Calculated properties

molybdenum hemicarbide (Pbcn), Cl_i diffusion by RPBE on rescaled r2SCAN geometries (remark: not checked against measurements; the lowest interstitial has a host atom off its site, which may take a high barrier to reach; in the undisturbed crystal it would dissolve less, bind to vacancies more strongly and perhaps move faster; the small cell strains the saddle, raising its energy; reaching this path from the most stable site may cost more) => Em in the (010) plane (w/o ZPE) 2.20 eV, activation energy for migration in the (010) plane including r2SCAN zero-point energy 2.18 eV